GeSc (001) [I4_1/amd], 10.0 Å film by DFT-r2SCAN → mean distance to the nearest neighbour 2.762 Å, distance between the film's outermost nuclei 7.597 Å, shortest distance between two atoms 2.756 Å
SrMg2O3 [Immm], (100) surface, 8.3 Å film by DFT-HSE06 → mean distance to the nearest neighbour 2.066 Å, distance between the film's outermost nuclei 6.986 Å, shortest distance between two atoms 1.918 Å